Simulation summary

Task: estimate the r2SCAN-D4//ωB97X-D3(BJ) result for the gas-phase ion-pair formation e⁻ + HfMe(OMe) → HfMe⁺ + OCH3⁻ + e⁻ (remark: not checked against measurements).
Answer: thermochemical threshold at 0 K 9.78 eV

Q: What does PBE0-D3(BJ)//ωB97X-D3(BJ) give for the gas-phase dissociative electron attachment e⁻ + CrO2Me2 → CrO2Me⁻ + CH3 (remark: not checked against measurements; the double hybrid and the other functionals disagree)?
A: The thermochemical threshold at 0 K is -0.61 eV.

Q: What does LAK + Landauer transport give for titanium substituted for silicon at the (110) twin boundary in MnP-structured NiSi (solute concentration per unit boundary area: 1.47 nm⁻²) (remark: the same calculation in r2SCAN missed its lab check on pure metals' clean boundaries; may not be converged)?
A: The added area-specific resistance vs. the undoped boundary is 0.3 fΩ m², the resistance–area product (RA) is 1.49 fΩ m², the electron reflection coefficient R (mean) is 47.2 % and the Landauer conductance per unit area is 0.3165 ×10¹⁵ S/m².

Q: What does ωB97M-V//ωB97X-D3(BJ) give for the gas-phase reaction HF + Si(CH3)(OSiH3)3 → CH4 + SiF(OSiH3)3 (second reactant: a molecular model of a methyl; surface modeled: a low-k organosilicate) (remark: not checked against measurements)?
A: The H(products) − H(reactants) at 298 K is -143.6 kJ mol⁻¹, the molar Gibbs energy change on reaction at 100 °C and a pressure of 1 bar is -144.2 kJ mol⁻¹, the molar Gibbs energy change on reaction at 200 °C and a pressure of 1 bar is -143.8 kJ mol⁻¹, the molar Gibbs energy change on reaction at 300 °C and a pressure of 1 bar is -143.1 kJ mol⁻¹ and the molar Gibbs energy change on reaction at 400 °C and a pressure of 1 bar is -142.2 kJ mol⁻¹.

Task: estimate the ωB97M-V//ωB97X-D3(BJ) result for the gas-phase dissociation NsBu2 → CH3CHNCH(CH3)CH2CH3 + C2H5 (parent molecule: di-sec-butylaminyl radical) (remark: not checked against measurements).
Answer: dissociation energy at 0 K 0.76 eV

Q: What does r2SCAN+rVV10 give for the reaction [CH3O3S]* + HfCl4 → Cl* + [CH3O3S]HfCl3 at a full inhibitor layer of methanesulfonic acid (bound by MeSO3H + OH* → CH3SO3* + H2O; 3.4 per nm²), less one molecule per cell, on a-SiO<sub>2</sub> (4.1 OH/nm²) (1.45 nm² periodic slab model) (remark: not checked against measurements; one patch of a glass that a learned potential made; the separated products may be too high; the slab has a lower form)?
A: The ΔE, separated reactants → separated products is 0.27 eV.

Q: What does RPBE give for an O vacancy near the interface between amorphous Al<sub>2</sub>O<sub>3</sub> and bixbyite In<sub>2</sub>O<sub>3</sub>(001), Al<sub>2</sub>O<sub>3</sub> on top (0.0 Å into the bixbyite In2O3 from interface 1, total charge 0, reaction: the O vacancy + H2 → 2 H on its cations) (remark: one path at one site in one model; not checked against measurements)?
A: The energy of the initial state with respect to the neutral site plus free H<sub>2</sub> is 0.65 eV, the apparent activation energy relative to the separated neutral site and gas-phase H<sub>2</sub> is 1.56 eV and the E<sub>FS</sub> relative to neutral site + H<sub>2</sub>(g) is 0.79 eV.

Q: What does rev-vdW-DF2 give for the surface reaction MoO(OH)Cl<sub>2</sub>* + H* → MoOCl<sub>2</sub>* + H<sub>2</sub>O* on the Si-terminated Mo<sub>3</sub>Si(110) surface (remark: this method puts whole depositions too far uphill)?
A: The ΔE of reaction with adsorbates at infinite separation is 0.28 eV.

Q: What does LAK on r2SCAN geometries give for bulk GaAs (F-43m) in which 1.56% of the gallium sites are occupied by germanium (impurity density 3.4×10²⁰ cm⁻³) (neutral dopants on a regular lattice, r2SCAN cell of the dopant-free crystal, SOC off) (remark: the same calculation in HSE06 missed its lab check)?
A: The shift of the absorption onset to higher energy on filling the rigid bands of the undoped host with as many electrons is 0.524 eV, the m*<sub>opt</sub> (undoped host, rigid bands, same electron concentration) is 0.191 m_0 and the unscreened plasma energy of the undoped host in the rigid-band approximation at the same electron concentration is 1.58 eV.

Q: What does GGA-PBEsol give for the Al vacancy on La-terminated C15 Al2La(331) (ideal cut, lowest-energy termination) (remark: not checked against measurements; this ideal face wouldn't be stable in equilibrium)?
A: The 300 °C effective formation energy referred to the bulk crystal at stoichiometry is 0.46 eV.

Q: What does harmonic transition-state theory on rev-vdW-DF2 give for the reaction CHCHCHCH* + O* → CHCHCHC* + OH* on Mo(110) (remark: this method missed its lab check on barriers)?
A: The log10 of the site-normalized forward rate constant in s⁻¹ at unit coverages, 200 °C is 0.5, the log10 of the site-normalized forward rate constant in s⁻¹ at unit coverages, 300 °C is 2.7, the log10 of the site-normalized forward rate constant in s⁻¹ at unit coverages, 400 °C is 4.3 and the base-10 logarithm of the per-site reverse rate constant in s⁻¹ at 300 °C and unit coverages is 9.5.

Task: estimate the harmonic transition-state theory on RPBE//rev-vdW-DF2 result for cleavage of oxygen from surface-bound CH<sub>3</sub>C(O)CHC(C)O, with CH<sub>3</sub>C(O)CHCC and O both staying adsorbed, on CoSi<sub>2</sub>(111) terminated by silicon (remark: the surface itself rearranges).
Answer: log10 k<sub>f</sub>(200 °C) in s⁻¹ 3.8, log10 k<sub>f</sub>(300 °C) in s⁻¹ 5.4, log10 k<sub>f</sub>(400 °C) in s⁻¹ 6.5 and base-10 logarithm of the per-site reverse rate constant in s⁻¹ at 300 °C and unit coverages 7.6

Q: What does r2SCAN with HSE06 band edges give for interstitial Ru in wurtzite InN (P63mc) (remark: a lower state may be missing; a further charge may be stable; this method missed its lab check)?
A: The lowest stable charge state is 0.00 e.

Task: estimate the r²SCAN result for the oxygen-tin pair (O<sub>i</sub>–Sn<sub>Ga</sub>) in IGZO (P2/m) (Ga and Zn ordered in rows, charge -1, Cs symmetry, local vibrational mode: the 2nd highest of 2 found about its light atoms, mainly a stretch of Sn-O) (remark: its lab check passed, but had no case like this; further local modes may be missing).
Answer: harmonic vibrational wavenumber 741 1/cm and harmonic frequency ω with the defect oxygen atom labeled as ¹⁸O instead of ¹⁶O 724 1/cm

Q: What does HSE06 ΔSCF on r2SCAN+rVV10 geometries give for a Zr atom (bonded to 4 Cl, and to N of the surface) of intact adsorbed ZrCl4 on β-Si<sub>3</sub>N<sub>4</sub> (0001) facet functionalized with NH<sub>2</sub> at 6.0/nm² and NH at 6.0/nm² (coverage = 0.67/nm2) (remark: its lab check passed, but had no case like this; its calibration, in a metal, may not carry over; less sure, as electrons probably drifted into a level that the hole pulls down; less sure for a transition metal in a compound)?
A: The BE(Zr 3d5/2) relative to E<sub>vac</sub> of the surface prior to adsorption (single-line experimental calibration) is 186.74 eV.

Task: estimate the transition-state theory on rev-vdW-DF2//r2SCAN+rVV10 result for 1-hexyne adsorbed on bare TiN(100) (1.16 nm² cell, gas at 10 Pa) (remark: not checked against measurements).
Answer: base-10 logarithm of the equilibrium fractional coverage of the intact adsorbate at 250 °C, without reactions -7.3

Task: estimate the r2SCAN-D4//ωB97X-D3(BJ) result for the gas-phase dissociative electron attachment e⁻ + FeCp(OH) → FeCp⁻ + OH (remark: not checked against measurements).
Answer: thermochemical threshold at 0 K 3.63 eV

Task: estimate the HSE result for sodium substituting for indium (Na<sub>In</sub>) in bixbyite indium(III) oxide (Ia-3) (In site with C2 symmetry, neutral charge state).
Answer: Na–O distance to the 2 nearest O neighbors 2.22 Å, Na–O bond-stretching force constant (2 nearest O neighbours) 2.6 eV/Å², distance from Na to each of its 3rd to 4th closest O neighbors 2.24 Å, spring constant for stretching between sodium and the 3rd to 4th closest oxygen atoms 2.3 eV/Å², Na–O distance (5th to 6th nearest O atoms) 2.31 Å and k<sub>stretch</sub>(Na–O) for the 5th–6th nearest O 1.3 eV/Å²

Q: What does r2SCAN-D4//ωB97X-D3(BJ) give for the gas-phase dissociative ionization e⁻ + Nb(NtBu)(OH)2 → Nb(NtBu)(OH) + OH⁺ + 2 e⁻ (remark: not checked against measurements; a ground state's spin is unsure)?
A: The thermochemical threshold at 0 K is 18.27 eV.

Q: What does RPBE on r2SCAN geometries give for Cu on Ru's site at the top of the slip by [001] on (110) in RuAl (Pm-3m) (remark: not checked against measurements; the reference site may not be converged; the straight path's top, though a path that relaxes sideways is lower)?
A: The segregation energy at the site closest to the fault plane (negative = bound) is 0.081 eV and the segregation energy at the lowest-energy site near the fault (negative = bound) is 0.011 eV.

Q: What does r2SCAN on r2SCAN+rVV10 geometries give for a free-standing (100) film of 3 cation layers cut from monoclinic (P21/c) ZrO2 (bare) (remark: not checked against measurements)?
A: The surface formation energy (mean of both faces) is 2.09 J m⁻², the relative energy ΔE referenced to monoclinic P21/c bulk is 1205.7 meV per cation and the size of the vacuum-level shift from one face to the other is 1.18 eV.

Task: estimate the B3LYP-D4/C-PCM with 12 explicit outer waters result for the aqueous [BiCl<sub>2</sub>(H<sub>2</sub>O)<sub>6</sub>]⁺ ion (triangular dodecahedron, spin multiplicity 1).
Answer: mean length of the Bi–Cl bonds 2.791 Å, mean Bi–O(water) bond distance 2.596 Å, hydrogen-bond number N<sub>HB</sub> (donor: solute, acceptor: outer waters) 12 and number of HOH···solute hydrogen bonds from the outer waters 8

Q: What does GGA-PBEsol give for polar orthorhombic (Pca21) Hf0.25Zr0.75O2 with uncompensated vacancies on 3.12% of the O sites (stress-free, one quasi-random Zr24Hf8O62 cell, uniform polarization reversal through the tetragonal structure) (remark: not checked against measurements)?
A: The barrier height for polarization switching is 52.5 meV per formula unit, the E<sub>reversed</sub> − E<sub>initial</sub> (dopants fixed in place) is 0.6 meV per formula unit and the P<sub>sp</sub> (half the switching charge along c) is 56.5 μC cm⁻².

Q: What does r2SCAN+rVV10 give for the reaction Al* + 3 F* + NH3(g) → Al vacancy + AlF3(NH3)(g) at a top Al atom (originally bonded to 5 F) on (11-20) surface of α-AlF<sub>3</sub> (in-plane supercell area: 1.39 nm2) (remark: not checked against measurements)?
A: The overall reaction energy, normalised to the number of atoms removed is 2.41 eV.